Simulation summary

At the r2SCAN with HSE06 band edges level, substitutional fluorine on the oxygen site in Ruddlesden-Popper barium orthostannate (4e site, x = 0, y = 0, z = 0.16, in the growth limit that most favours the defect) shows a defect formation energy at mid-gap of -0.15 eV.
According to r2SCAN with HSE06 band edges, an oxygen vacancy in NbLi4KO5 (space group P-1) (Wyckoff 2i, x = 0.42, y = 0.71, z = 0.87, growth conditions giving the defect its lowest formation energy) has a defect formation energy at mid-gap of 0.39 eV.
At the r2SCAN with HSE06 band edges level, substitutional fluorine on the oxygen site in o-hafnium dioxide (space group Pca2_1) (4a site (0.13, 0.43, 0.36), most favorable growth conditions for the defect) shows a defect formation energy at mid-gap of -1.22 eV.
According to r2SCAN with HSE06 band edges, a germanium interstitial in pseudowollastonite-type barium germanate (in the growth limit that most favours this defect) (remark: further charges may be stable) has a defect formation energy at mid-gap of 0.78 eV.
According to r2SCAN with HSE06 band edges, substitutional chlorine on the oxygen site in TaLi7O6 (space group R3) (9b position, fractional coordinates 0.06, 0.35, 0.93, optimal growth conditions for forming the defect) (remark: further charges may be stable) has a defect formation energy at mid-gap of 0.83 eV.
At the r2SCAN with HSE06 band edges level, substitutional chlorine on the oxygen site in rhombohedral barium titanium oxide (space group R3m) (in the growth limit that most favours this defect) (remark: further charges may be stable) shows a defect formation energy at mid-gap of 0.74 eV.
According to r2SCAN with HSE06 band edges, a barium antisite on the tin site in Sn2BaO3 (space group C2/c) (in the growth limit that most favours this defect) has a defect formation energy at mid-gap of 0.67 eV.
According to r2SCAN with HSE06 band edges, Pb on Bi's site in Rb2Bi2(SeO3)3F2 (space group Cm) (site 2a at 0.71 0 0.18, in the growth that favours it most) has a defect formation energy at mid-gap of -0.59 eV.
According to r2SCAN with HSE06 band edges, Ti on Zr's site in ZrO2 (space group Pca21) (in the growth that favours it most) has a defect formation energy at mid-gap of 0.59 eV.
According to r2SCAN with HSE06 band edges, substitutional magnesium on the scandium site in ScY3O6 (space group R-3) (3a site (0, 0, 0), most favorable growth conditions for the defect) has a defect formation energy at mid-gap of -0.16 eV.
According to r2SCAN with HSE06 band edges, substitutional aluminum on the titanium site in Ti3Zn2O8 (space group P4_332) (in the growth limit that most favours this defect) has a defect formation energy at mid-gap of 0.97 eV.
According to r2SCAN with HSE06 band edges, F on O's site in KBOF2 (space group P21/c) (site 4e at 0.2 0.14 0.3, in the growth that favours it most) has a defect formation energy at mid-gap of 0.78 eV.
According to r2SCAN with HSE06 band edges, substitutional lead on the bismuth site in Bi6HfO16P2 (space group C2) (Wyckoff 4c, x = 0.01, y = 0, z = 0.35, in the chemical potential limit that most favors the defect) has a defect formation energy at mid-gap of 0.31 eV.
At the r2SCAN with HSE06 band edges level, a barium antisite on the strontium site in SrBa3Sb2O9 (space group P-1) (1b position, fractional coordinates 0, 0, 0.5, optimal growth conditions for forming the defect) (remark: further charges may be stable) shows a defect formation energy at mid-gap of 0.25 eV.
At the r2SCAN with HSE06 band edges level, Mg on Ga's site in Sr2GaSbO6 (space group I4/m) (in the growth that favours it most) shows a defect formation energy at mid-gap of 0.11 eV.
At the r2SCAN+rVV10 with HSE06 band edges level, an antimony substitutional in tellurium (Te) (space group R-3) (in the growth limit that most favours this defect) (remark: further charges may be stable) shows a defect formation energy at mid-gap of 0.32 eV.
At the r2SCAN with HSE06 band edges level, substitutional antimony on the lead site in Pb3Li14Rb2O14 (space group Immm) (Wyckoff 2c, x = 0.5, y = 0.5, z = 0, in the chemical potential limit that most favors the defect) (remark: further charges may be stable) shows a defect formation energy at mid-gap of 0.19 eV.
At the r2SCAN with HSE06 band edges level, substitutional aluminum on the germanium site in titanite-type CaGe2O5 (space group C2/c) (4a site (0, 0, 0), most favorable growth conditions for the defect) (remark: further charges may be stable) shows a defect formation energy at mid-gap of 0.82 eV.
According to r2SCAN with HSE06 band edges, substitutional fluorine on the oxygen site in silver ditungstate (Ag2W2O7) (space group P-1) (Wyckoff 2i, x = 0.17, y = 0.51, z = 0.7, at equilibrium with the decomposition phases) (remark: further charges may be stable) has a defect formation energy at mid-gap of 0.65 eV.
According to r2SCAN with HSE06 band edges, substitutional titanium on the niobium site in baddeleyite-type niobium oxynitride (chemical potentials set by the host's decomposition products) has a defect formation energy at mid-gap of 2.02 eV.
According to r2SCAN with HSE06 band edges, V on Ti's site in Al4TiO8 (space group C2/m) (in the growth that favours it most) has a defect formation energy at mid-gap of -0.05 eV.
According to r2SCAN with HSE06 band edges, V on Zn's site in La2ZnTiO6 (space group P21/c) (in the growth that favours it most) (remark: further charges may be stable) has a defect formation energy at mid-gap of -1.04 eV.
According to r2SCAN with HSE06 band edges, a titanium interstitial in ordered Hf0.75Ti0.25O2 (space group P-1) (in the growth limit that most favours this defect) (remark: further charges may be stable) has a defect formation energy at mid-gap of -0.70 eV.
According to r2SCAN with HSE06 band edges, a tantalum antisite on the bismuth site in Ta2Bi4O11 (space group P-1) (Wyckoff 2i, x = 0.25, y = 0.87, z = 0.02, growth conditions giving the defect its lowest formation energy) (remark: further charges may be stable) has a defect formation energy at mid-gap of 0.64 eV.
At the r2SCAN with HSE06 band edges level, substitutional europium on the barium site in NbBaSbO6 (space group P-31c) (in the growth limit that most favours this defect) shows a defect formation energy at mid-gap of 0.24 eV.
At the r2SCAN with HSE06 band edges level, substitutional europium on the scandium site in WScN3 (space group R3c) (chemical potentials set by the host's decomposition products) shows a defect formation energy at mid-gap of 0.70 eV.
According to r2SCAN with HSE06 band edges, substitutional gadolinium on the zirconium site in zirconium orthosilicate (ZrSiO4) (space group I4_1/amd) (in the growth limit that most favours this defect) (remark: further charges may be stable) has a defect formation energy at mid-gap of -0.07 eV.
According to r2SCAN with HSE06 band edges, substitutional antimony on the tin site in NASICON-type NaSn2P3O12 (space group R-3c) (in the growth limit that most favours this defect) has a defect formation energy at mid-gap of 0.13 eV.
At the r2SCAN with HSE06 band edges level, substitutional hafnium on the niobium site in R-niobia (in the growth limit that most favours this defect) shows a defect formation energy at mid-gap of 1.30 eV.
According to r2SCAN with HSE06 band edges, a barium interstitial in NaCl-type barium monoxide (in the growth limit that most favours this defect) (remark: further charges may be stable) has a defect formation energy at mid-gap of 1.87 eV.
At the r2SCAN with HSE06 band edges level, substitutional neodymium on the barium site in Sn3Ba2O8 (space group C2/m) (in the growth limit that most favours this defect) (remark: further charges may be stable) shows a defect formation energy at mid-gap of -0.42 eV.
According to r2SCAN with HSE06 band edges, substitutional chlorine on the oxygen site in scandium niobate (ScNbO4) (space group Pnc2) (Wyckoff 4c, x = 0.19, y = 0.21, z = 0.29, in the chemical potential limit that most favors the defect) (remark: further charges may be stable) has a defect formation energy at mid-gap of 0.42 eV.